Calculated properties

Crystal & Symmetry & System & Method & Remark & Result & experimental value \\
\hline
YCu & Pm-3m & - & DFT (r2SCAN) & - & density of electronic states g(E) within roughly 0.2 eV on either side of the Fermi level 0.554 states/eV per atom; mean Fermi speed 6.267 10⁵ m/s & - \\
Hf2Au & I4/mmm & +0.75% biaxial strain in the (001) plane & SCAN & - & density of electronic states g(E) within roughly 0.2 eV on either side of the Fermi level 0.362 states/eV per atom; mean Fermi speed 4.959 10⁵ m/s & - \\
monoclinic NiCuAl₂ & P2/m, no. 10 & (001) biaxial strain, ε = +0.5% & DFT (PBEsol) & - & density of electronic states g(E) within roughly 0.2 eV on either side of the Fermi level 0.363 states/eV per atom; mean Fermi speed 6.701 10⁵ m/s; energy difference ΔE with respect to the unstrained lattice 0.573 meV atom⁻¹; avg. in-plane stress (+ = tension) 1.466 GPa & - \\
rhombohedral VNbSiN & R3m, no. 160 & under an applied pressure of 1.5 GPa & DFT (PBE) & - & density of electronic states g(E) within roughly 0.2 eV on either side of the Fermi level 0.904 states/eV per atom; mean Fermi speed 3.090 10⁵ m/s & - \\
orthorhombic ZrW₂NbC₄ & Pmm2, no. 25 & under an applied pressure of 5 GPa & DFT (PBE) & - & density of electronic states g(E) within roughly 0.2 eV on either side of the Fermi level 0.575 states/eV per atom & - \\
Ga2NP & P-6m2 & - & DFT-LDA & doubtful & density of electronic states g(E) within roughly 0.2 eV on either side of the Fermi level 0.068 states/eV per atom & - \\
orthorhombic MoSb₂ & Pnnm, no. 58 & cell parameters taken from CrSb₂ & DFT-LDA & - & density of electronic states g(E) within roughly 0.2 eV on either side of the Fermi level 0.795 states/eV per atom & - \\
GaVGe2 & R3m & - & DFT (r2SCAN) & - & density of electronic states g(E) within roughly 0.2 eV on either side of the Fermi level 0.680 states/eV per atom; mean Fermi speed 4.374 10⁵ m/s & - \\
NiCoRuAl3 & P4mm & - & DFT (PBEsol) & - & density of electronic states g(E) within roughly 0.2 eV on either side of the Fermi level 0.403 states/eV per atom & - \\
monoclinic Fe₅Co₂Ni₃ & P2/m, no. 10 & - & SCAN & - & density of electronic states g(E) within roughly 0.2 eV on either side of the Fermi level 0.725 states/eV per atom; spin polarization around the Fermi energy -62.38 %; maximum spin magnetic moment on a single atom 2.799 μ_B & - \\
tetragonal Ba₂RuNbO₆ & P4/mmm, no. 123 & under an applied pressure of 7.5 GPa & r²SCAN+rVV10 & - & density of electronic states g(E) within roughly 0.2 eV on either side of the Fermi level 0.184 states/eV per atom; spin polarization around the Fermi energy -77.54 %; maximum spin magnetic moment on a single atom 0.717 μ_B & - \\
trigonal TiWC & P3m1, no. 156 & under an applied pressure of 10 GPa & DFT (PBE) & - & density of electronic states g(E) within roughly 0.2 eV on either side of the Fermi level 0.321 states/eV per atom; mean Fermi speed 2.246 10⁵ m/s & - \\
CdIn & Pmmn & -1.5% biaxial strain in the (001) plane & DFT (PBE) & - & density of electronic states g(E) within roughly 0.2 eV on either side of the Fermi level 0.406 states/eV per atom & - \\
MnP-type NiGe & - & - & DFT (PBEsol) & - & density of electronic states g(E) within roughly 0.2 eV on either side of the Fermi level 0.304 states/eV per atom; m.p. 1113 K & melting point = 860 °C, or 1133 K \\
Mg2CdSn2S5 & I4/mmm & - & DFT (r2SCAN) & - & density of electronic states g(E) within roughly 0.2 eV on either side of the Fermi level 0.113 states/eV per atom & - \\
corundum V₂O₃ & R3̄c, no. 167 & - & DFT (PBEsol) & doubtful & density of electronic states g(E) within roughly 0.2 eV on either side of the Fermi level 0.303 states/eV per atom; spin polarization around the Fermi energy 19.84 % & - \\